Q: What does DFT-r2SCAN give for CoNi3Rh2 (C2/m)?
A: The mean atomic volume is 11.9 A^3/atom.

Q: What does DFT-r2SCAN give for cubic ZnCuNiHf (F-43m, No. 216)?
A: The mean atomic volume is 14.0 A^3/atom.

Task: estimate the DFT-r2SCAN result for Ti2TaZn3 (P4/mmm).
Answer: mean atomic volume 15.5 A^3/atom

Task: estimate the r2SCAN+rVV10 result for orthorhombic InScSr2Te5 (Cmc21, No. 36).
Answer: mean atomic volume 32.9 A^3/atom

Task: estimate the DFT-r2SCAN result for CsSc2F7 (Cmmm).
Answer: mean atomic volume 14.9 A^3/atom

Q: What does r2SCAN+rVV10 give for orthorhombic TlPSeS2 (Immm, No. 71)?
A: The mean atomic volume is 25.2 A^3/atom.

Q: What does DFT-r2SCAN give for Na3OsN3 (Cmcm)?
A: The mean atomic volume is 15.9 A^3/atom.

Q: What does r2SCAN+rVV10 give for orthorhombic Tl4SeI2 (Pbam, No. 55)?
A: The mean atomic volume is 37.9 A^3/atom.

Q: What does DFT-r2SCAN give for tetragonal ZnSr2O2Cl2 (I4/mmm, No. 139)?
A: The mean atomic volume is 18.0 A^3/atom.

Q: What does DFT-r2SCAN give for MgAu4Zn2In (R-3m)?
A: The mean atomic volume is 17.2 A^3/atom.

Q: What does r2SCAN+U give for CsCoPuCl6 (C2)?
A: The mean atomic volume is 34.6 A^3/atom.

Q: What does r2SCAN+U give for rhombohedral CoInB2O6 (R-3, No. 148)?
A: The mean atomic volume is 9.1 A^3/atom.